Computed values

Calculations on Hf1 N6 Nb2 Ru3 (P312, No. 149) with hybrid DFT (HSE06) yield a near-Fermi-level density of states (DOS, window half-width ≈ 0.4 eV) of 0.303 states/eV per atom.
With optB86b-vdW, we obtain for Ag2 Ba1 Ca3 (P4mm, No. 99) a near-Fermi-level density of states (DOS, window half-width ≈ 0.4 eV) of 0.890 states/eV per atom.
With DFT (PBEsol), we obtain for Cu1 In2 Ti2 Zr1 (I4/mmm, No. 139) a near-Fermi-level density of states (DOS, window half-width ≈ 0.4 eV) of 0.944 states/eV per atom, a Hill-averaged shear modulus G_H of 52.21 GPa, an aggregate Young's modulus Y (VRH) of 136.0 GPa, a second-order elastic constant C11 of 170.2 GPa, a second-order elastic constant C12 of 78.37 GPa and a second-order elastic constant C13 of 92.07 GPa.
With WC, we obtain for Al1 Ir2 Y1 Zr1 (F222, No. 22) a near-Fermi-level density of states (DOS, window half-width ≈ 0.4 eV) of 0.712 states/eV per atom.
With BEEF-vdW, we obtain for Ge1 Si3 Ta1 W1 (P4mm, No. 99) a near-Fermi-level density of states (DOS, window half-width ≈ 0.4 eV) of 0.244 states/eV per atom.
Calculations on C2 Nb1 W1 (P31m, No. 157) with hybrid DFT (HSE06) yield a near-Fermi-level density of states (DOS, window half-width ≈ 0.4 eV) of 0.236 states/eV per atom.
With DFT-LDA, we obtain for Ag1 Cu1 Ga6 Sc4 (Fmm2, No. 42) a near-Fermi-level density of states (DOS, window half-width ≈ 0.4 eV) of 0.552 states/eV per atom.
With HSE12s, we obtain for Al1 Fe1 O4 (P2_1/c, No. 14) (on the lattice of RuAlO4) a near-Fermi-level density of states (DOS, window half-width ≈ 0.4 eV) of 0.130 states/eV per atom, a spin polarization near E_F of 78.47 % and a highest spin moment of any atom of 3.564 μ_B.